Simulation summary

According to PBEsol+D3, the (010) surface of Ag2ZnIn2S5 (space group Cm) (6.0 Å film) has a theoretical energy gap of 0.16 eV. According to DFT-PBEsol, the (100) surface of BaTiO3 (space group C2/m) (12.9 Å film) has a theoretical energy gap of 3.36 eV. In experiments on bulk BaTiO3 (P4mm), the band gap is 3.4 eV. At the DFT-HSE06 level, a (110) slab of Heusler Pd2SnTi (space group Fm-3m) (film thickness 9.0 Å) shows a theoretical energy gap of 0.00 eV. At the TPSSh level, HfMoO5 (space group C2/c) shows a theoretical energy gap of 3.16 eV. According to DFT-HSE06, the (101) surface of Ni5Cu (space group P4/mmm) (7.2 Å film) has a theoretical energy gap of 0.00 eV. At the DFT-HSE06 level, a (100) slab of MnN3Zn2 (space group Cmc2_1) (film thickness 4.7 Å) (remark: not the ground state) shows a theoretical energy gap of 1.32 eV. At the DFT-r2SCAN level, Fe4Os3RuSn4Zr4 (space group P-43m) shows a theoretical energy gap of 0.16 eV. At the DFT-PBEsol level, a (010) slab of P2Sc3 (space group Pnma) (film thickness 3.7 Å) shows a theoretical energy gap of 0.00 eV. According to mBEEF, a (010) slab of Ag4PdSn (space group C2/m) (film thickness 8.5 Å) has a theoretical energy gap of 0.00 eV. At the DFT-HSE06 level, the (110) surface of Mg3PtPd2 (space group P4/mmm) (12.7 Å film) shows a theoretical energy gap of 0.00 eV. According to DFT-r2SCAN, AlCMoTi (space group P6_3mc) has a theoretical energy gap of 0.00 eV. According to DFT-HSE06, a (001) slab of GePtZr (space group Pnma) (film thickness 3.8 Å) has a theoretical energy gap of 0.00 eV. At the optB88-vdW level, a 2D slab of BiSSbTe2 (space group Cm) (2-layer slab) shows a theoretical energy gap of 0.45 eV. According to DFT-HSE06, a (100) slab of GaPt4Zn3 (space group I4/mmm) (film thickness 6.0 Å) has a theoretical energy gap of 0.00 eV. At the DFT-PBEsol level, a film, in (0001) orientation, of Ru3Ta (roughly 9 Å in thickness, outermost Ru sites occupied by Al) shows a theoretical energy gap of 0.00 eV. At the WC level, AuO (space group I41/a) shows a theoretical energy gap of 0.31 eV. At the LAK level, the (010) surface of In3AlN3P (space group Cm) (3.6 Å film) shows a theoretical energy gap of 0.00 eV. According to PBEsol+DMFT, a (10-10) slab of Al3FeTi2 (space group P6_3/mmc) (film thickness 13.1 Å) has a theoretical energy gap of 0.00 eV. According to HSEsol, a (100) slab of LuO3V (space group Pnma) (film thickness 8.3 Å) has a theoretical energy gap of 2.47 eV. At the HSEsol level, a (10-10) slab of Al3Hf3Pd2Rh (space group P-62m) (film thickness 18.6 Å) shows a theoretical energy gap of 0.00 eV. According to r²SCAN+SOC, a (001) slab of B4Ir4La (space group P4_2/n) (film thickness 5.9 Å) has a theoretical energy gap of 0.00 eV. At the DFT-HSE06 level, In2Rh (space group I4/mcm) shows a theoretical energy gap of 0.00 eV. At the DFT-HSE06 level, AsHf2 (space group P-62m) shows a theoretical energy gap of 0.00 eV. At the DFT-HSE06 level, Cu2AgAuGa4O8 (space group C2/m) shows a theoretical energy gap of 2.06 eV.